pristine Ru(0001), tetrakis(dimethylamido)hafnium adsorbed on a full inhibitor layer of bis(dimethylamino)dimethylsilane (bound by SiMe2(NMe2)2 → SiC6H17N2* + ½ H2; 1.9 per nm²), less one molecule per cell,, simulation cell cross-section 1.57 nm² by r2SCAN+rVV10 => shortest distance from the molecule's H to the surface's Ru 2.39 Å, height of the precursor's Hf above the undisturbed layer's top heavy atom 0.5 Å, net Bader charge of the adsorbed molecule -0.06 e